MgZn2N2 (P-3m1), (10-11) surface, 7.7 Å film by optPBE-vdW → valence band maximum below the vacuum level 4.20 eV
InAlPAs (Cm), (010) surface, 6.1 Å film by hybrid DFT (HSE06) → valence band maximum below the vacuum level 5.75 eV
SrCaHgAs2 (110) surface (Cmc21, no. 36), 12.7 Å film by hybrid DFT (HSE06) → valence band maximum below the vacuum level 3.39 eV
AlGaN2 (11-20) surface (P3m1, no. 156), 6.3 Å film by DFT-PBEsol → valence band maximum below the vacuum level 5.89 eV
AgAt (110) surface (F-43m, no. 216), 7.0 Å film by WC → valence band maximum below the vacuum level 5.30 eV
AgBSe2, Ga atom occupying a B lattice site (GaB) in a sheet, 1 in 8 by DFT-PBEsol → valence band maximum below the vacuum level 5.48 eV
Ga2TeS, sheet by DFT (r2SCAN) → valence band maximum below the vacuum level 5.74 eV
Sr2AuN (11-20) surface (R-3m, no. 166), 7.6 Å film by DFT (LDA) → valence band maximum below the vacuum level 3.04 eV
Zr3S2Se3Te (Cm, no. 8), two-dimensional structure, 2 layers by DFT (r2SCAN) → valence band maximum below the vacuum level 5.39 eV
HgGa2Se2, (010) film, about 9 Å thick ({11-20} on the underlying hexagonal axes), with S for the outermost Se by DFT-PBEsol → valence band maximum below the vacuum level 5.12 eV
Ga6Te4SeS (Cm, no. 8), two-dimensional structure, 2 layers by r²SCAN+D4 (remark: doubtful) → valence band maximum below the vacuum level 5.50 eV
CoPS (P21/c), (010) surface, 10.7 Å film by hybrid DFT (HSE06) → valence band maximum below the vacuum level 5.48 eV